transition-state theory on rev-vdW-DF2//r²SCAN+rVV10 predicts that the reaction [CHO2]* + Hf(NMe2)4 → NMe2* + [CHO2]Hf(NMe2)3* (Hf(NMe2)4 = tetrakis(dimethylamido)hafnium) at a full inhibitor layer of HCOOH (bound by HCOOH + OH* → CHO2* + H2O; 6.7 per nm²), less one molecule per cell, on amorphous HfO2 with 6.7 OH per nm² (1.19 nm² cell, gas at 10 Pa) (remark: not checked against measurements; from a constrained structure, not a true saddle; one patch of a glass that a learned potential made; with estimated vibrations) has a log10 of the surface reaction rate constant relative to the adsorbed state, k in s⁻¹, T = 250 °C of 11.2. HSE06-D3(BJ)//r²SCAN+rVV10 predicts that the reaction Ru(acac)(CO)2* + H2 → RuH(CO)2* + Hacac on methylated amorphous SiO2 (a model of SiOCH), with 2.8 Si-CH3 and 1.4 OH per nm², carrying the product of O-H* + Ru(acac)2(CO)2 → O-Ru(acac)(CO)2* + Hacac (lateral cell area: 1.45 nm²) (remark: not checked against measurements; one patch of a glass that a learned potential made; the slab may have a lower form) has a surface reaction barrier starting from the adsorbed state of 0.83 eV, a transition-state energy referenced to the reactants at infinite separation of 0.44 eV, a reaction energy before product desorption, relative to the separated reactants of -0.85 eV, a reaction energy to the fully separated products, referenced to the separated reactants of 0.63 eV, a reaction energy from the separated reactants to the separated products, with the surface annealed of 0.47 eV and an E_des of the gaseous product of 1.48 eV. r²SCAN+rVV10 predicts that the reaction HfCp2Me2 → Hf(C5H5)2Me* + Me* (HfCp2Me2 = bis(cyclopentadienyl)dimethylhafnium) at a full inhibitor layer of pyridine (bound by pyridine → C5H4N* + ½ H2; 4.7 per nm²), less one molecule per cell, on bare Cu(111) (1.48 nm² cell) (remark: not checked against measurements) has a reaction energy before product desorption, relative to the separated reactants of 0.18 eV. transition-state theory on r²SCAN+rVV10 gives bis(ethylcyclopentadienyl)ruthenium adsorbed on a full inhibitor layer of pentanenitrile (bound by BuCN → C5H8N* + ½ H2; 2.8 per nm²) on TiN (100), bare (lateral cell area: 1.78 nm²) (remark: not checked against measurements; with estimated vibrations) an activation energy for molecular desorption from the Arrhenius equation at 250 °C of 0.75 eV, a log10 of the attempt frequency for molecular desorption in s⁻¹ at 250 °C of 18.2, a log10(k_des/s⁻¹) for molecular desorption at 150 °C of 9.3, a log10(k_des/s⁻¹) for molecular desorption at 250 °C of 11.0 and a log10(k_des/s⁻¹) for molecular desorption at 350 °C of 12.2.